First-principles data

PET-OMat-S (machine-learned potential) gives ordered Hf$_{0.5}$Ti$_{0.5}$Si [Pmmm, No. 47] an energy of formation of -0.47 eV/atom.

PBE+D3(BJ) gives ordered CsBaCl$_{1.5}$I$_{1.5}$ [Pmmm, No. 47] (remark: doubtful: it includes the strain energy of another functional's geometry) an energy of formation of -2.14 eV/atom.